DFT results

non-crystalline InGaZnO4 formed by cooling at 3 kelvin per picosecond, O atom (bonded to 3 In and 1 Ga; 3.63 Å from the defect) at interstitial H (charge -1; as a hydroxyl; nearest metals Ga at 2.4 Å, In at 2.5 Å, Zn at 2.6 Å, In at 2.6 Å and Ga at 3.5 Å) | LAK on r2SCAN geometries (remark: such values missed their lab check; a learned potential made the glass; metals trap two of the electrons, and in HSE06 such forms are almost never as stable as charge +1; includes a lasting rearrangement of the glass) | ¹⁷O quadrupole coupling constant (C_Q) 2.38 MHz